Calculated properties

Task: estimate the DFT (r2SCAN) result for MgNa2O12Si5 in P2/c.
Answer: C11 271 GPa, C12 66.9 GPa, C13 64.4 GPa, C22 222 GPa, C23 85.4 GPa and C33 260 GPa

Q: What does r²SCAN+U give for Ag2Cl6MnPd in R3?
A: The ΔE_f is -0.9 eV/atom.